First-principles data

compound, system, theory, remark, overall ΔE per removed atom [eV]
α-AlF3(11-20), "reaction Al* + 3 F* + Ga(NMe2)3(g) → Al vacancy + AlF2(NMe2)(g) + GaF(NMe2)2(g) at a top Al atom (originally bonded to 5 F), surface unit cell of 1.39 nm²", HSE06-D3(BJ)//r2SCAN+rVV10, r2SCAN+rVV10 missed its lab check on which materials etch, 4.06